Relaxed structures from a DFT study of Ca on Ga's site next to Sn on Ga's site in GaN (P63mc)

They can include metastable forms and reference structures, such as a clean host or a free molecule. Learned potentials proposed many of the starting structures, and made any amorphous part.

A periodic cell (CaGa148N150Sn), relaxed in DD-r2SCAN (18.4% exact exchange):
300
Lattice="15.8551 0 0 -7.9275 13.7309 0 0 0 15.4707" pbc="T T T"
Ga 9.491 1.836 0.001
Ga -3.186 7.339 0.001
Ga 3.185 7.342 0.003
Ga 4.747 10.047 0.003
N 6.365 1.839 1.946
N 9.507 1.836 1.948
N 12.659 1.834 1.943
N 3.258 1.876 1.918
N -1.601 4.597 1.943
N 1.588 4.582 1.948
N 4.771 4.591 1.942
N 7.931 4.58 1.944
N 11.095 4.579 1.944
N -3.178 7.325 1.948
N -0.001 7.325 1.942
N 6.346 7.321 1.944
N 9.511 7.319 1.944
N -4.752 10.045 1.946
N 7.923 10.049 1.942
N -1.587 10.068 1.944
N 1.586 10.069 1.944
N -6.338 12.717 1.918
N -3.173 12.816 1.944
N 0 12.817 1.944
N 3.169 12.815 1.942
N 6.339 12.81 1.948
N 3.176 7.327 1.95
N 4.756 10.062 1.95
N -0.082 1.878 2.118
Sn 1.593 0.911 2.583
Ga 4.814 0.91 2.585
Ga 7.939 0.914 2.583
Ga 11.085 0.915 2.579
Ga 14.21 0.906 2.613
Ga -0.022 3.717 2.613
Ga 3.19 3.712 2.582
Ga 6.351 3.669 2.58
Ga 9.514 3.664 2.578
Ga 12.68 3.664 2.575
Ga -1.592 6.419 2.579
Ga 1.586 6.419 2.578
Ga 4.762 6.418 2.579
Ga 7.928 6.407 2.579
Ga 11.097 6.406 2.578
Ga -3.164 9.144 2.583
Ga 6.336 9.144 2.579
Ga 9.511 9.142 2.58
Ga 0.001 9.154 2.575
Ga 3.168 9.155 2.582
Ga -4.724 11.852 2.585
Ga -1.578 11.896 2.576
Ga 1.586 11.898 2.575
Ga 4.747 11.894 2.578
Ga 7.893 11.859 2.582
N 4.759 0.916 4.527
N 7.927 0.914 4.526
N 11.092 0.914 4.525
N 3.17 3.661 4.528
N 6.342 3.662 4.524
N 9.511 3.662 4.523
N 12.684 3.661 4.526
N -1.588 6.414 4.525
N 1.587 6.411 4.525
N 4.757 6.409 4.524
N 7.927 6.408 4.524
N 11.097 6.409 4.523
N -3.17 9.155 4.526
N -0.001 9.156 4.52
N 3.169 9.155 4.525
N 6.341 9.152 4.524
N 9.512 9.153 4.524
N -4.756 11.897 4.527
N -1.587 11.901 4.521
N 1.584 11.899 4.52
N 4.754 11.897 4.525
N 7.927 11.901 4.528
N 1.6 0.907 4.631
N 14.249 0.905 4.559
N -0.001 3.684 4.559
Ga 3.205 1.849 5.205
Ga 6.351 1.834 5.163
Ga 9.511 1.832 5.158
Ga 12.669 1.833 5.172
Ga -0.035 1.851 5.18
Ga -1.595 4.589 5.172
Ga 1.586 4.588 5.176
Ga 4.762 4.583 5.16
Ga 7.929 4.578 5.159
Ga 11.097 4.578 5.155
Ga -3.174 7.324 5.158
Ga -0.001 7.327 5.156
Ga 3.171 7.326 5.158
Ga 6.343 7.323 5.16
Ga 9.512 7.321 5.159
Ga -4.755 10.06 5.163
Ga -1.584 10.069 5.158
Ga 1.584 10.07 5.157
Ga 4.754 10.067 5.158
Ga 7.925 10.061 5.16
Ga -6.341 12.777 5.205
Ga -3.166 12.813 5.164
Ga 0.001 12.814 5.158
Ga 3.167 12.814 5.156
Ga 6.333 12.809 5.176
N -0.004 1.833 7.117
N 3.176 1.833 7.129
N 6.342 1.832 7.103
N 9.51 1.832 7.1
N 12.68 1.831 7.113
N -1.588 4.58 7.113
N 1.587 4.579 7.115
N 4.758 4.579 7.101
N 7.927 4.578 7.101
N 11.095 4.579 7.097
N -3.174 7.324 7.1
N -0.001 7.326 7.098
N 3.172 7.324 7.1
N 6.342 7.323 7.102
N 9.512 7.323 7.101
N -4.757 10.069 7.103
N -1.586 10.07 7.101
N 1.584 10.07 7.1
N 4.756 10.068 7.1
N 7.927 10.067 7.101
N -6.342 12.81 7.129
N -3.171 12.815 7.104
N -0.001 12.815 7.101
N 3.168 12.814 7.098
N 6.341 12.813 7.115
Ga 4.764 0.912 7.748
Ga 7.929 0.915 7.736
Ga 11.093 0.913 7.736
Ga 3.176 3.671 7.747
Ga 6.343 3.663 7.738
Ga 9.512 3.663 7.736
Ga 12.677 3.665 7.735
Ga -1.586 6.414 7.736
Ga 1.585 6.415 7.736
Ga 4.756 6.41 7.737
Ga 7.927 6.408 7.737
Ga 11.097 6.407 7.735
Ga -3.17 9.153 7.736
Ga 0 9.155 7.737
Ga 3.17 9.155 7.735
Ga 6.34 9.153 7.737
Ga 9.512 9.152 7.738
Ga -4.75 11.895 7.748
Ga -1.583 11.899 7.738
Ga 1.585 11.899 7.737
Ga 4.75 11.897 7.736
Ga 7.922 11.891 7.747
Ga 1.579 0.919 7.754
Ga 14.266 0.916 7.751
Ga -0.003 3.664 7.751
N 1.581 0.918 9.698
N 4.761 0.913 9.683
N 7.927 0.914 9.677
N 11.091 0.911 9.674
N 14.271 0.918 9.695
N -0.001 3.659 9.695
N 3.177 3.665 9.679
N 6.343 3.663 9.679
N 9.512 3.662 9.677
N 12.676 3.666 9.67
N -1.586 6.416 9.674
N 1.585 6.416 9.674
N 4.757 6.409 9.678
N 7.927 6.408 9.679
N 11.097 6.408 9.677
N -3.17 9.155 9.677
N 0 9.155 9.679
N 3.169 9.155 9.676
N 6.341 9.153 9.678
N 9.512 9.152 9.679
N -4.752 11.897 9.684
N -1.584 11.899 9.68
N 1.584 11.9 9.679
N 4.749 11.896 9.674
N 7.927 11.893 9.679
Ga 3.177 1.835 10.311
Ga 6.346 1.833 10.313
Ga 9.511 1.832 10.312
Ga 12.672 1.836 10.301
Ga -1.597 4.584 10.301
Ga 1.592 4.586 10.303
Ga 4.76 4.58 10.317
Ga 7.928 4.577 10.314
Ga 11.096 4.578 10.315
Ga -3.173 7.324 10.312
Ga -0.001 7.325 10.316
Ga 3.171 7.326 10.313
Ga 6.342 7.323 10.314
Ga 9.513 7.322 10.314
Ga -4.756 10.064 10.313
Ga -1.585 10.068 10.314
Ga 1.585 10.069 10.314
Ga 4.754 10.068 10.313
Ga 7.926 10.064 10.317
Ga -6.343 12.808 10.311
Ga -3.168 12.813 10.318
Ga 0.001 12.815 10.314
Ga 3.169 12.815 10.316
Ga 6.337 12.806 10.303
Ga -0.003 1.832 10.359
N 3.192 1.84 12.245
N 12.655 1.843 12.229
N -1.611 4.596 12.229
N 1.607 4.597 12.23
N -6.339 12.792 12.245
N 6.336 12.786 12.23
N -0.003 1.832 12.33
N 6.35 1.835 12.253
N 9.506 1.834 12.252
N 4.764 4.582 12.258
N 7.928 4.579 12.257
N 11.093 4.58 12.258
N -3.177 7.327 12.252
N 0 7.324 12.258
N 3.176 7.328 12.253
N 6.343 7.322 12.256
N 9.512 7.322 12.257
N -4.756 10.06 12.253
N -1.586 10.069 12.257
N 1.585 10.069 12.257
N 4.755 10.062 12.253
N 7.927 10.06 12.258
N -3.167 12.813 12.259
N 0 12.816 12.257
N 3.17 12.815 12.258
Ga 1.631 0.889 12.887
Ga 4.772 0.915 12.885
Ga 7.93 0.916 12.89
Ga 11.089 0.917 12.893
Ga 14.208 0.882 12.868
Ga -0.002 3.732 12.867
Ga 3.172 3.67 12.881
Ga 6.345 3.663 12.891
Ga 9.512 3.662 12.891
Ga 12.683 3.662 12.887
Ga -1.592 6.415 12.893
Ga 1.591 6.417 12.895
Ga 4.757 6.412 12.89
Ga 7.927 6.408 12.889
Ga 11.098 6.408 12.891
Ga 9.513 9.15 12.891
Ga -3.17 9.151 12.89
Ga 0 9.154 12.892
Ga 3.171 9.154 12.891
Ga 6.339 9.151 12.89
Ga -4.749 11.887 12.885
Ga -1.582 11.898 12.893
Ga 1.586 11.899 12.893
Ga 4.751 11.891 12.895
Ga 7.92 11.895 12.881
N 14.005 0.764 14.739
N -0.002 3.966 14.739
N 1.818 0.781 14.785
N 4.827 0.909 14.829
N 7.929 0.912 14.833
N 11.031 0.91 14.833
N 3.175 3.673 14.831
N 6.347 3.666 14.837
N 9.509 3.665 14.837
N 12.684 3.662 14.836
N 4.762 6.413 14.836
N 7.927 6.408 14.834
N 11.093 6.409 14.837
N -1.615 6.468 14.833
N 1.615 6.466 14.836
N 6.34 9.146 14.836
N 9.511 9.147 14.837
N -3.168 9.154 14.833
N 0 9.162 14.836
N 3.168 9.155 14.834
N -4.716 11.842 14.829
N 4.72 11.845 14.836
N -1.578 11.896 14.837
N 1.578 11.896 14.836
N 7.919 11.891 14.831
Ca -0.041 1.854 15.329
Ga 3.246 1.827 15.411
Ga -6.302 12.752 15.411
Ga 6.371 1.837 15.468
Ga 12.622 1.81 15.455
Ga -1.599 4.641 15.455
Ga 1.592 4.638 15.455
Ga 4.762 4.585 15.463
Ga 7.93 4.582 15.469
Ga 11.099 4.577 15.466
Ga -0.001 7.33 15.46
Ga 6.346 7.32 15.468
Ga 9.51 7.318 15.469
Ga -4.747 10.04 15.468
Ga -1.585 10.067 15.466
Ga 1.585 10.069 15.467
Ga 7.923 10.06 15.463
Ga -3.162 12.81 15.457
Ga 0.002 12.815 15.466
Ga 3.164 12.812 15.46
Ga 6.292 12.779 15.455

A periodic cell (CaGa148N150Sn), relaxed in r2SCAN:
300
Lattice="15.919 0 0 -7.9595 13.7863 0 0 0 15.5531" pbc="T T T"
Ga 9.53 1.843 0.002
Ga 7.962 4.601 -0.001
Ga 9.548 7.347 -0.001
Ga -3.199 7.369 0.002
Ga 3.198 7.371 0.003
Ga 4.766 10.088 0.003
N 3.275 1.885 1.925
N -6.363 12.764 1.925
N 6.391 1.846 1.955
N 9.546 1.843 1.957
N 12.711 1.841 1.952
N -1.607 4.615 1.952
N 1.594 4.601 1.957
N 4.791 4.609 1.951
N 7.962 4.599 1.954
N 11.14 4.597 1.953
N 9.55 7.348 1.954
N -3.191 7.355 1.957
N -0.001 7.354 1.952
N 3.189 7.357 1.959
N 6.371 7.35 1.953
N -4.771 10.086 1.955
N -1.593 10.109 1.953
N 1.592 10.11 1.953
N 4.775 10.103 1.959
N 7.955 10.09 1.951
N -3.185 12.868 1.953
N 0 12.869 1.953
N 3.182 12.867 1.952
N 6.364 12.862 1.957
N -0.086 1.888 2.124
Sn 1.599 0.915 2.598
Ga 4.834 0.914 2.6
Ga 7.971 0.918 2.598
Ga 11.13 0.919 2.593
Ga 14.267 0.91 2.628
Ga -0.022 3.732 2.628
Ga 3.202 3.727 2.597
Ga 6.377 3.683 2.594
Ga 9.552 3.679 2.593
Ga 12.731 3.679 2.589
Ga -1.598 6.445 2.593
Ga 1.593 6.445 2.593
Ga 4.781 6.444 2.594
Ga 7.961 6.433 2.594
Ga 11.141 6.432 2.593
Ga -3.177 9.181 2.598
Ga 0.001 9.191 2.589
Ga 3.181 9.192 2.597
Ga 6.361 9.18 2.594
Ga 9.55 9.179 2.594
Ga -4.742 11.9 2.6
Ga -1.584 11.944 2.59
Ga 1.592 11.946 2.589
Ga 4.766 11.942 2.593
Ga 7.925 11.906 2.597
N 7.959 0.917 4.549
N 11.136 0.918 4.548
N 6.368 3.677 4.547
N 9.55 3.677 4.546
N 12.735 3.676 4.549
N -1.595 6.44 4.548
N 1.593 6.437 4.548
N 4.776 6.435 4.547
N 7.959 6.434 4.547
N 11.142 6.435 4.546
N -3.183 9.192 4.549
N -0.001 9.193 4.544
N 3.182 9.192 4.549
N 6.366 9.189 4.547
N 9.551 9.19 4.547
N -1.593 11.949 4.544
N 1.59 11.947 4.544
N 4.773 11.945 4.548
N 4.779 0.919 4.55
N 14.307 0.909 4.583
N -0.001 3.699 4.583
N 3.183 3.676 4.551
N -4.775 11.945 4.55
N 7.959 11.949 4.551
N 1.607 0.91 4.659
Ga 6.377 1.841 5.191
Ga 9.549 1.84 5.187
Ga 12.72 1.84 5.201
Ga -0.036 1.859 5.209
Ga 3.219 1.857 5.234
Ga -1.602 4.608 5.201
Ga 1.593 4.607 5.204
Ga 4.781 4.602 5.189
Ga 7.961 4.597 5.187
Ga 11.142 4.596 5.183
Ga -3.187 7.353 5.187
Ga -0.001 7.356 5.185
Ga 3.184 7.356 5.186
Ga 6.368 7.352 5.188
Ga 9.551 7.35 5.187
Ga -4.774 10.1 5.191
Ga -1.59 10.11 5.186
Ga 1.59 10.111 5.186
Ga 4.773 10.108 5.186
Ga 7.957 10.102 5.189
Ga -6.366 12.828 5.234
Ga -3.179 12.864 5.193
Ga 0.001 12.865 5.186
Ga 3.18 12.866 5.185
Ga 6.358 12.86 5.204
N 6.368 1.839 7.14
N 9.549 1.84 7.137
N 12.731 1.839 7.15
N -1.595 4.599 7.15
N 4.778 4.597 7.138
N 7.959 4.596 7.138
N 11.139 4.598 7.134
N -3.187 7.354 7.137
N -0.001 7.356 7.135
N 3.185 7.354 7.137
N 6.368 7.352 7.139
N 9.55 7.353 7.138
N -4.777 10.109 7.14
N -1.592 10.111 7.138
N 1.591 10.111 7.137
N 4.775 10.108 7.137
N 7.959 10.107 7.138
N -3.184 12.867 7.141
N -0.001 12.867 7.138
N 3.181 12.866 7.135
N -0.004 1.841 7.154
N 3.189 1.841 7.166
N 1.594 4.597 7.153
N -6.367 12.861 7.166
N 6.367 12.865 7.153
Ga 1.586 0.922 7.795
Ga 4.784 0.916 7.79
Ga 7.961 0.918 7.778
Ga 11.137 0.917 7.778
Ga 14.324 0.92 7.793
Ga -0.003 3.679 7.793
Ga 3.189 3.686 7.789
Ga 6.369 3.678 7.78
Ga 9.551 3.677 7.778
Ga 12.728 3.68 7.778
Ga -1.593 6.44 7.778
Ga 1.591 6.441 7.778
Ga 4.776 6.436 7.779
Ga 7.959 6.434 7.779
Ga 11.142 6.433 7.778
Ga -3.183 9.19 7.778
Ga 0 9.192 7.779
Ga 3.182 9.192 7.777
Ga 6.365 9.189 7.779
Ga 9.55 9.188 7.78
Ga -4.769 11.942 7.79
Ga -1.59 11.947 7.78
Ga 1.591 11.947 7.779
Ga 4.769 11.945 7.778
Ga 7.954 11.939 7.789
N 1.587 0.922 9.748
N 4.781 0.916 9.734
N 7.959 0.918 9.728
N 11.136 0.915 9.725
N 14.329 0.921 9.745
N -0.001 3.674 9.745
N 3.19 3.68 9.73
N 6.369 3.678 9.729
N 9.55 3.677 9.728
N 12.727 3.681 9.721
N -1.592 6.442 9.725
N 1.591 6.442 9.725
N 4.776 6.435 9.729
N 7.959 6.434 9.73
N 11.142 6.434 9.728
N -3.183 9.192 9.728
N 0 9.192 9.73
N 3.182 9.192 9.727
N 6.366 9.19 9.729
N 9.551 9.189 9.729
N -4.771 11.945 9.734
N -1.591 11.947 9.73
N 1.59 11.948 9.73
N 4.768 11.944 9.725
N 7.959 11.94 9.73
Ga -0.003 1.84 10.415
Ga 3.19 1.842 10.367
Ga 6.372 1.84 10.369
Ga 9.55 1.839 10.368
Ga 12.723 1.844 10.358
Ga -1.603 4.603 10.358
Ga 1.598 4.604 10.359
Ga 4.78 4.599 10.372
Ga 7.96 4.596 10.37
Ga 11.14 4.597 10.371
Ga -3.186 7.354 10.368
Ga -0.001 7.354 10.372
Ga 3.184 7.355 10.369
Ga 6.367 7.353 10.37
Ga 9.551 7.351 10.37
Ga -4.775 10.105 10.369
Ga -1.592 10.109 10.37
Ga 1.591 10.11 10.37
Ga 4.773 10.108 10.369
Ga 7.958 10.105 10.372
Ga -6.368 12.86 10.367
Ga -3.18 12.865 10.373
Ga 0.001 12.867 10.37
Ga 3.182 12.867 10.372
Ga 6.363 12.857 10.359
N 3.205 1.847 12.309
N 6.376 1.842 12.317
N 9.545 1.841 12.316
N 12.706 1.851 12.294
N -1.617 4.614 12.294
N 1.614 4.615 12.294
N 4.783 4.6 12.323
N 7.96 4.597 12.321
N 11.137 4.599 12.322
N -3.19 7.357 12.316
N 0 7.354 12.323
N 3.189 7.357 12.317
N 6.369 7.352 12.321
N 9.55 7.351 12.321
N -4.775 10.1 12.317
N -1.592 10.109 12.322
N 1.592 10.11 12.321
N 4.774 10.103 12.317
N 7.959 10.101 12.323
N -6.365 12.844 12.309
N 6.361 12.838 12.294
N -3.18 12.865 12.323
N 0 12.867 12.322
N 3.183 12.867 12.323
N -0.003 1.84 12.393
Ga 14.265 0.886 12.938
Ga -0.002 3.746 12.938
Ga 3.184 3.685 12.95
Ga 7.952 11.943 12.95
Ga 1.637 0.893 12.957
Ga 4.791 0.919 12.955
Ga 7.962 0.919 12.959
Ga 11.133 0.921 12.963
Ga 6.371 3.678 12.96
Ga 9.55 3.677 12.961
Ga 12.734 3.677 12.956
Ga -1.599 6.441 12.963
Ga 1.597 6.442 12.965
Ga 4.776 6.437 12.96
Ga 7.959 6.433 12.959
Ga 11.142 6.434 12.961
Ga -3.183 9.188 12.959
Ga 0 9.191 12.962
Ga 3.184 9.191 12.961
Ga 6.364 9.188 12.96
Ga 9.551 9.187 12.96
Ga -4.768 11.935 12.955
Ga -1.588 11.946 12.962
Ga 1.592 11.947 12.962
Ga 4.771 11.939 12.965
N 14.064 0.769 14.817
N -0.002 3.979 14.817
N 1.824 0.785 14.862
N 4.846 0.912 14.906
N 7.961 0.915 14.911
N 11.077 0.915 14.911
N 3.187 3.688 14.909
N 6.373 3.681 14.915
N 9.547 3.68 14.915
N 12.735 3.676 14.914
N 4.781 6.439 14.914
N 7.959 6.434 14.912
N 11.138 6.435 14.915
N -1.621 6.493 14.911
N 1.621 6.492 14.914
N -3.18 9.191 14.911
N 0 9.199 14.914
N 3.181 9.192 14.912
N 6.366 9.183 14.914
N 9.55 9.184 14.915
N -4.735 11.89 14.906
N -1.585 11.944 14.915
N 1.585 11.944 14.914
N 4.74 11.893 14.914
N 7.951 11.939 14.909
Ca -0.04 1.861 15.412
Ga 3.258 1.834 15.493
Ga 12.675 1.817 15.538
Ga 4.781 4.603 15.546
Ga 11.144 4.595 15.55
Ga -1.604 4.658 15.538
Ga 1.597 4.655 15.538
Ga -0.001 7.36 15.543
Ga -1.591 10.108 15.55
Ga 1.592 10.11 15.55
Ga 7.956 10.101 15.546
Ga -6.327 12.805 15.493
Ga 6.319 12.832 15.538
Ga -3.175 12.862 15.54
Ga 0.002 12.867 15.55
Ga 3.177 12.864 15.543
Ga 6.397 1.844 15.551
Ga 6.372 7.35 15.551
Ga -4.766 10.081 15.551

A periodic cell (CaGa148N150Sn, charge +1, net moment 1 μB), relaxed in HSEsol:
300
Lattice="15.8109 0 0 -7.9054 13.6926 0 0 0 15.4283" pbc="T T T"
Ga 3.152 1.833 0.006
Ga 6.32 1.838 0.004
Ga 9.489 1.837 0.004
Ga 12.651 1.826 0.005
Ga 1.584 4.548 0.005
Ga -1.584 4.553 0.002
Ga 4.742 4.562 0.002
Ga 7.902 4.564 0.002
Ga 11.059 4.554 0.002
Ga -3.185 7.251 0.007
Ga 0.019 7.253 0.024
Ga 3.164 7.288 0.012
Ga 6.322 7.298 0.003
Ga 9.475 7.295 0.002
Ga -4.801 10.046 0.009
Ga 1.635 10.047 0.049
Ga 4.762 10.045 0.015
Ga 7.894 10.043 0.006
Ga -6.333 12.784 -0.001
Ga -3.2 12.825 0.011
Ga 0.021 12.825 0.018
Ga 3.176 12.79 0.015
Ga 6.327 12.784 0.002
N -0.002 1.824 1.937
N 3.159 1.824 1.942
N 6.323 1.825 1.941
N 9.486 1.826 1.94
N 12.648 1.824 1.941
N -1.584 4.562 1.941
N 1.581 4.559 1.943
N 4.742 4.563 1.94
N 7.904 4.563 1.939
N 11.065 4.562 1.939
N -3.163 7.303 1.944
N 3.16 7.303 1.948
N 6.323 7.302 1.939
N 9.484 7.302 1.94
N -4.746 10.041 1.943
N 4.747 10.042 1.947
N 7.904 10.042 1.942
N -6.325 12.779 1.937
N -3.164 12.781 1.944
N 3.162 12.782 1.947
N 6.324 12.78 1.938
N 0 7.288 1.966
N -1.591 10.046 2.036
N 1.597 10.051 1.977
N -0.001 12.778 1.95
Ga 1.577 0.913 2.573
Ga 4.739 0.921 2.579
Ga 7.905 0.923 2.579
Ga 11.068 0.918 2.576
Ga 14.23 0.913 2.573
Ga -0.002 3.647 2.572
Ga 3.162 3.65 2.575
Ga 12.646 3.65 2.573
Ga 6.323 3.654 2.574
Ga 9.484 3.653 2.575
Ga -1.583 6.381 2.588
Ga 1.585 6.378 2.587
Ga 4.745 6.387 2.574
Ga 7.903 6.388 2.573
Ga 11.06 6.383 2.576
Ga -3.196 9.11 2.617
Ga 0.03 9.108 2.603
Ga 3.176 9.125 2.595
Ga 6.328 9.125 2.577
Ga 9.477 9.125 2.577
Ga -4.75 11.869 2.58
Ga -1.586 11.901 2.619
Ga 1.587 11.875 2.598
Ga 4.748 11.87 2.577
Ga 7.904 11.868 2.574
N 1.58 0.912 4.51
N 4.743 0.913 4.513
N 7.904 0.916 4.512
N 11.067 0.916 4.511
N 14.229 0.913 4.51
N -0.001 3.649 4.508
N 3.163 3.65 4.51
N 6.324 3.651 4.51
N 9.485 3.652 4.511
N 12.646 3.651 4.509
N -1.583 6.39 4.523
N 1.58 6.388 4.523
N 4.746 6.388 4.509
N 7.905 6.389 4.51
N 11.065 6.389 4.51
N -3.166 9.127 4.537
N 0.003 9.127 4.532
N 3.164 9.129 4.529
N 6.327 9.127 4.511
N 9.486 9.128 4.512
N -4.744 11.867 4.514
N -1.583 11.87 4.539
N 1.58 11.869 4.531
N 4.745 11.869 4.511
N 7.905 11.867 4.51
Ga -0.001 1.825 5.143
Ga 3.159 1.826 5.143
Ga 6.322 1.829 5.145
Ga 9.487 1.829 5.144
Ga 12.65 1.827 5.142
Ga -1.582 4.558 5.142
Ga 1.58 4.557 5.143
Ga 4.743 4.563 5.143
Ga 7.904 4.564 5.144
Ga 11.066 4.562 5.143
Ga 3.167 7.296 5.142
Ga 6.325 7.301 5.143
Ga 9.484 7.301 5.144
Ga 4.751 10.044 5.143
Ga 7.905 10.042 5.143
Ga -6.327 12.782 5.145
Ga 3.169 12.786 5.143
Ga 6.327 12.782 5.144
Ga -3.168 7.294 5.153
Ga 0 7.299 5.161
Ga -4.752 10.044 5.154
Ga -1.579 10.038 5.163
Ga 1.583 10.041 5.163
Ga -3.171 12.785 5.155
Ga 0.001 12.79 5.153
N 0 1.825 7.081
N 3.16 1.825 7.079
N 6.323 1.828 7.081
N 9.486 1.828 7.081
N 12.65 1.827 7.079
N -1.582 4.558 7.076
N 1.58 4.558 7.077
N 4.743 4.563 7.08
N 7.904 4.564 7.081
N 11.066 4.563 7.08
N -3.169 7.3 7.083
N 0 7.307 7.103
N 3.168 7.296 7.075
N 6.325 7.302 7.081
N 9.484 7.302 7.081
N -4.747 10.044 7.086
N -1.577 10.038 7.106
N 1.579 10.04 7.11
N 4.753 10.046 7.078
N 7.907 10.043 7.079
N -6.326 12.781 7.081
N -3.167 12.782 7.087
N -0.004 12.789 7.084
N 3.171 12.787 7.078
N 6.327 12.782 7.081
Ga 1.58 0.914 7.713
Ga 4.74 0.918 7.712
Ga 7.904 0.922 7.715
Ga 11.07 0.921 7.709
Ga 14.231 0.915 7.712
Ga -0.001 3.65 7.714
Ga 3.162 3.649 7.711
Ga 6.323 3.653 7.713
Ga 9.485 3.654 7.713
Ga 12.647 3.651 7.711
Ga -1.591 6.38 7.703
Ga 1.59 6.38 7.703
Ga 4.747 6.385 7.713
Ga 7.905 6.389 7.713
Ga 11.062 6.387 7.715
Ga -3.172 9.123 7.712
Ga 3.182 9.118 7.687
Ga 6.331 9.126 7.708
Ga 9.483 9.126 7.712
Ga -4.748 11.869 7.716
Ga -1.585 11.875 7.712
Ga 1.585 11.888 7.688
Ga 4.749 11.871 7.71
Ga 7.906 11.868 7.712
Ga -0.003 9.125 7.752
N 4.741 0.922 9.648
N 11.068 0.924 9.648
N 3.166 3.647 9.647
N 12.643 3.649 9.648
N -1.602 6.374 9.629
N 1.602 6.374 9.631
N -3.18 9.12 9.645
N 3.197 9.116 9.625
N 6.333 9.124 9.647
N 9.479 9.124 9.648
N -1.584 11.887 9.646
N 1.59 11.904 9.625
N 1.579 0.913 9.651
N 7.904 0.922 9.654
N 14.229 0.914 9.651
N -0.002 3.652 9.653
N 6.324 3.653 9.651
N 9.483 3.653 9.651
N 4.747 6.387 9.654
N 7.903 6.388 9.652
N 11.059 6.386 9.653
N 0.01 9.131 9.746
N -4.747 11.868 9.653
N 4.746 11.869 9.651
N 7.905 11.867 9.651
Ga 1.644 10.077 10.161
Ga -0.001 1.826 10.284
Ga 3.159 1.827 10.282
Ga 6.32 1.831 10.281
Ga 9.487 1.832 10.281
Ga 12.651 1.83 10.281
Ga -1.588 4.554 10.288
Ga 1.586 4.552 10.284
Ga 4.742 4.561 10.281
Ga 7.903 4.564 10.281
Ga 11.065 4.561 10.283
Ga -0.002 7.223 10.267
Ga -3.168 7.292 10.277
Ga 3.164 7.294 10.275
Ga 6.326 7.3 10.282
Ga 9.482 7.3 10.283
Ga -4.76 10.042 10.279
Ga 4.765 10.044 10.269
Ga 7.907 10.042 10.279
Ga -1.637 10.071 10.289
Ga -6.328 12.783 10.284
Ga -3.175 12.795 10.277
Ga -0.001 12.791 10.269
Ga 3.176 12.8 10.271
Ga 6.329 12.784 10.282
N -0.006 7.04 12.148
N 1.953 10.258 12.095
N -0.002 1.818 12.222
N 3.155 1.824 12.22
N 6.32 1.831 12.223
N 9.484 1.828 12.223
N 12.649 1.82 12.22
N -1.609 4.514 12.224
N 1.603 4.51 12.22
N 4.743 4.56 12.223
N 7.901 4.563 12.221
N 11.059 4.557 12.223
N -3.172 7.289 12.22
N 3.152 7.301 12.225
N 6.32 7.3 12.224
N 9.476 7.298 12.224
N -4.806 10.047 12.217
N 7.898 10.046 12.219
N 4.792 10.056 12.213
N -1.777 10.151 12.195
N -6.333 12.783 12.224
N -3.202 12.83 12.216
N 0.001 12.785 12.22
N 3.197 12.817 12.217
N 6.33 12.784 12.222
Ca 0.119 9.145 12.659
Ga -0.004 3.643 12.849
Ga -1.597 6.339 12.85
Ga -3.231 9.124 12.803
Ga -4.756 11.87 12.846
Ga -1.632 11.924 12.808
Ga 1.578 0.914 12.854
Ga 4.729 0.939 12.856
Ga 7.898 0.933 12.853
Ga 11.074 0.945 12.862
Ga 14.231 0.915 12.855
Ga 3.171 3.633 12.86
Ga 12.633 3.636 12.86
Ga 6.324 3.656 12.856
Ga 9.479 3.655 12.855
Ga 1.583 6.32 12.853
Ga 4.745 6.377 12.856
Ga 7.9 6.383 12.856
Ga 11.056 6.38 12.85
Ga 3.287 9.094 12.887
Ga 6.352 9.118 12.861
Ga 9.459 9.121 12.855
Ga 4.762 11.879 12.859
Ga 7.905 11.869 12.855
Ga 1.612 11.988 12.887
N 1.58 0.913 14.795
N 4.737 0.934 14.797
N 7.907 0.93 14.793
N 11.065 0.915 14.799
N 14.227 0.912 14.795
N -0.002 3.649 14.794
N 3.166 3.649 14.799
N 12.641 3.647 14.8
N 6.323 3.655 14.795
N 9.48 3.652 14.794
N -1.586 6.386 14.801
N 1.595 6.369 14.798
N 4.743 6.388 14.795
N 7.899 6.387 14.795
N 11.049 6.375 14.793
N -3.249 9.082 14.77
N 3.185 9.123 14.804
N 6.324 9.124 14.797
N 9.462 9.12 14.796
N -4.743 11.865 14.795
N 1.58 11.872 14.808
N 4.742 11.866 14.797
N 7.903 11.865 14.795
N -1.587 11.962 14.772
N 0.092 9.085 14.91
Ga -0.003 1.825 15.427
Sn -1.582 10.037 15.42
